* TaNb3P4 (Imm2): LDA (remark: doubtful: it includes the strain energy of another functional's geometry) formation energy per atom -1.07 eV/atom
* hexagonal Ge2Sb2Te5 (P-3m1): LDA (remark: doubtful: it includes the strain energy of another functional's geometry) formation energy per atom -0.06 eV/atom [experiment: formation enthalpy -96.16 kJ/mol (layered tetradymite-like, 298 K, silver-saturated, extrapolated from 455-505 K, EMF of galvanic cells)]
* tetragonal LaLuAl₂O₆ (P4/mmm, No. 123): GGA-PBE formation energy per atom -3.22 eV/atom
* tetragonal Sn₂PbP₂ (P-4m2, No. 115): GGA-PBE formation energy per atom 0.11 eV/atom